DFT-r2SCAN run on silicon [Fd-3m], ordered substitutional alloy with As occupying 1/32 of the Si sites, neutral Si31As supercell, space group I-43m, uniaxial tension along [111], all other stress components relaxed (remark: run without spin, though a magnetic state lies lower at the highest stress) finished: interatomic distance of the most elongated Si-As neighbor pair at 20% strain in tension = 3.812 Å
ωB97M-V//ωB97X-D3(BJ) run on GeI + F⁺ dissociation channel of isolated GeFI⁺ (remark: not checked against measurements) finished: energy of dissociation at 0 K = 13.43 eV
ωB97M-V//r2SCAN+rVV10 run on amorphous MoO3 with 4.1 OH per nm² (a model of molybdenum's native oxide), reaction RuO4 → RuO4 (which only trades O with the surface, and is left with no bond to it), 1.46 nm² cell (remark: not checked against measurements; a product has no bond to the surface, and might desorb; one patch of a glass that a learned potential made) finished: ΔEr for forming the adsorbed products from the non-interacting reactants = -0.52 eV
ωB97M-V//ωB97X-D3(BJ) run on gas-phase dissociative ionization e⁻ + NbMe → Nb + CH3⁺ + 2 e⁻ (remark: not checked against measurements) finished: thermochemical threshold at 0 K = 12.26 eV
r2SCAN-D4//ωB97X-D3(BJ) run on gas-phase oxygen transfer RhCp + N2O → RhOCp + N2 (remark: the same calculation in ωB97M-V missed its lab check on activation energies) finished: activation enthalpy at 298 K relative to the separated reactants on the triplet surface = -71.4 kJ mol⁻¹
HSE06 on r2SCAN geometries run on amorphous oxide with a metal composition of In:Ga:Zn = 4:2:3, Zn atom (bonded to 4 O; to 5 O without the defect; 1.87 Å from the defect) at an O vacancy (charge 0; the missing O was bonded to 2 In, 1 Ga and 1 Zn; nearest metals In at 1.7 Å, Zn at 1.9 Å, In at 2.5 Å, Ga at 2.6 Å and Zn at 3.5 Å) (remark: such values missed their lab check; a learned potential made the glass; it may ionize in a larger cell) finished: ⁶⁷Zn C_Q = -8.9 MHz
optB88-vdW//rev-vdW-DF2 run on the reaction CH3NH2* → CH3NH* + H* on Ru(0001) (remark: the same calculation in rev-vdW-DF2 missed its lab check) finished: barrier height from the adsorbed reactant to the transition state = 1.25 eV, transition-state energy referenced to the vapour-phase reactant = -0.13 eV
DFT-r2SCAN run on TaAl3 [I4/mmm], (100) surface, D022 structure, 15.3 Å slab, relaxed in the 1×1 cell, cut between atomic planes 1.92 Å apart, with Ta and Al outermost on both sides finished: work function = 4.38 eV [measured: TaAl3 (phase not stated): work function 3 eV (1500 K, approximate)]
r2SCAN+rVV10 run on Si42C10O64 model of amorphous silicon oxycarbide containing 9 at.% carbon and no hydrogen, one Ar atom, most stable site in a single supercell, center 3.41 Å from the nearest unperturbed host atom, shortest guest–host distance d(Ar–O) = 3.42 Å, static (remark: the glass is a bond-switching model) finished: rigid-host harmonic ω_max of the guest = 40 cm^-1, 2nd largest harmonic wavenumber of the guest species with the host immobilized = 30 cm^-1
DFT-r2SCAN run on monoclinic ZrO2, space group P21/c, doped with ytterbium (6.25% of cation sites) and containing 1.56% compensating oxygen vacancies, stress-free, Zr30Yb2O63 SQS supercell, one configuration finished: average clamped static dielectric constant = 19.7, smallest eigenvalue of the static εr tensor at zero strain change = 16.5, second-largest principal static permittivity at constant strain = 20.7, largest principal static dielectric constant at fixed strain = 22.1
RPBE on rescaled r2SCAN geometries run on tantalum nitride [P-6m2], free-standing (10-10) slab, 1.78 nm thick,, asymmetric slab of 14 atomic layers, Ta-terminated top surface finished: DOS at EF = 0.285 states/(eV atom)
ωB97M-V//r2SCAN+rVV10 run on B2H6 adsorption complex on OH-covered amorphous HfO2, with 6.7 OH groups/nm², molecular adsorbate, areal density 0.84 nm⁻² (remark: not checked against measurements; one small patch, and a learned potential made the glass) finished: adsorption energy, defined as E(adsorbate/surface) − E(surface) − E(free adsorbate) = -0.63 eV
rev-vdW-DF2 with HSE06 band edges run on 2H-molybdenum diselenide [P63/mmc], point defect Sb_Se, using elemental reference phases for the atomic chemical potentials (remark: not checked against measurements) finished: formation energy (EF = Eg/2) = 1.57 eV, energetically most favorable charge state, Fermi level halfway between VBM and CBM = -1 e
r2SCAN+rVV10 run on a-TiO2 with an OH site density of 4.1 sites/nm², reaction O-H* + MoO2Cl2 → O-MoOCl2(OH)*, 1.46 nm² supercell (remark: one patch of a glass that a learned potential made) finished: dTS(H–O) of the bond formed in the reaction = 1.17 Å, dTS(Mo–O) of the bond formed in the reaction = 2.10 Å, dTS(O–H) of the bond cleaved in the reaction = 1.28 Å, lower bound on the saddle-point imaginary frequency = 1339 cm^-1
rev-vdW-DF2//r2SCAN+rVV10 run on initially bare Ge(100), with buckled dimers (p(2×2)), after adsorbing 4.7 HCl per nm², removal of one surface atom as GeCl4(g), 1.28 nm² cell (remark: not checked against measurements; a rebuilt layer, which a real surface needn't reach; an upper bound) finished: removal energy of the most easily removed site found, with surface species providing any ligands = 3.04 eV
DFT-PBEsol run on orthorhombic Pca2₁ Hf0.5Zr0.5O2, uniform switching with polar-spacer interchange, (111) film, ε_biax = +2%, one quasirandom Hf16Zr16O64 cell (remark: not checked against measurements) finished: spontaneous polarization Ps (half the switched charge along c) = 49.2 μC/cm²